Rh on Ni's site in B2 NiAl in Pm-3m was studied in r²SCAN (remark: not checked against measurements), where its relaxation volume equals 3.7 Å³, its slope of the formation energy with tensile biaxial strain in the (001) plane equals -29 meV/% and its slope of the formation energy with tensile strain under uniaxial stress along [100] equals -9 meV/%.
Ti on Cu's site in CuAl in C2/m (the 2a Cu site, cell with β = 125°) was studied in r²SCAN, where its relaxation volume (240-site supercell) equals 12.6 Å³, its distance from the defect atom to the nearest Cu atom equals 2.55 Å and its Bader charge of the Ti defect atom equals 0.93 e.
A B interstitial defect in MnP-type NiSi in Pnma (in the lowest-energy configuration along its migration path) was studied in r²SCAN (remark: a rival form or path lies close; not checked against measurements), where its relaxation volume equals 5.5 Å³.
Within r²SCAN, interstitial C in Al2La in Fd-3m is found to have a relaxation volume (192-site supercell) of 8.3 Å³, a distance from the defect atom to the nearest Al atom of 2.00 Å and a Bader charge of the C defect atom of -2.77 e.
Within r²SCAN, a vacant Si site neighboring a H interstitial defect in zincblende Si0.5Ge0.5 in F-43m (ordered alloy, ground-state structure in each charge state) (remark: the spin is unsure; not checked against measurements) is found to have a relaxation volume (charge -1, Fermi level at the valence band top) of -6.1 Å³, a relaxation volume (charge -1, Fermi level at the conduction band bottom) of -3.3 Å³, a slope of the formation energy with tensile biaxial strain in the (001) plane (charge -1, Fermi level at the valence band top) of 42 meV/%, a slope of the formation energy with tensile strain under uniaxial stress along [110] (charge -1, Fermi level at the valence band top, minimum over orientations) of -4 meV/% and a slope of the formation energy with tensile strain under uniaxial stress along [110] (charge -1, Fermi level at the valence band top, maximum over orientations) of 44 meV/%.
Within r²SCAN, one H atom captured by the Al monovacancy in Al2Au in Fm-3m (1 Au and 1 Al around the hydrogen atom) (remark: rough, from a coarse k-mesh) is found to have a relaxation volume of -1.1 Å³.
Within r²SCAN, N on O's site next to interstitial Cu in alpha-Al2O3 in R-3c (in its lowest form at each charge) (remark: not checked against measurements) is found to have a relaxation volume (charge +1, Fermi level at the valence band top) of 12.1 Å³ and a relaxation volume (charge +1, Fermi level at the conduction band bottom) of 20.1 Å³.
A substitutional C impurity at the O site neighboring a substitutional Mg impurity at the Hf site in baddeleyite-type HfO2 (lowest-energy structure taken separately for each charge) was studied in DD-r2SCAN (remark: not checked against measurements), where its relaxation volume (charge +2, Fermi level at the valence band top) equals 0.3 Å³, its relaxation volume (charge +2, Fermi level at the conduction band bottom) equals 2.8 Å³, its slope of the formation energy with tensile biaxial strain in the (001) plane (charge +2, Fermi level at the valence band top) equals -25 meV/% and its slope of the formation energy with tensile strain under uniaxial stress along [100] (charge +2, Fermi level at the valence band top) equals 6 meV/%.